Computed values

ThCoIrSi$_{2}$ (P4/nmm)
functional: DFT-r2SCAN
magnetic moment per atom: 0.00 μB per atom

Fe$_{2}$O(AsO$_{4}$) (C2/c)
functional: r²SCAN+U
largest altermagnetic band splitting: 0.42 eV
mean altermagnetic band splitting: 0.089 eV
stabilization energy of the best altermagnetic state over the best non-altermagnetic state: 19.2 meV per magnetic atom

LaYNiO$_{4}$ (Cmc2$_{1}$)
functional: r²SCAN+U
max. atomic moment: 1.61 Bohr magnetons
μ$_{0M}$: 0.00 T
magnetic energy difference ΔE = E$_{other}$ − E$_{FM}$ (lowest-energy other order): -105 meV per magnetic atom

BaPb$_{3}$ (R$\bar{3}$m)
functional: r²SCAN+rVV10
magnetic moment per atom: 0.00 μB per atom

Ba5TlBi2 (I4/mcm)
functional: DFT-r2SCAN
magnetic moment per atom: 0.00 μB per atom

Li$_{2}$Ca$_{5}$ (R$\bar{3}$m)
functional: r²SCAN+rVV10
formation energy: 0.09 eV per atom

double perovskite LiLa$_{2}$MoO$_{6}$
functional: DFT-r2SCAN
current spin polarization along the optimal direction: 0.0 %
largest altermagnetic band splitting: 0.00 eV
mean altermagnetic band splitting: 0.000 eV
stabilization energy of the best altermagnetic state over the best non-altermagnetic state: -2.1 meV per magnetic atom

MnPb$_{8}$O (P3m1)
functional: DFT-r2SCAN
volume: 27.3 Å^3/atom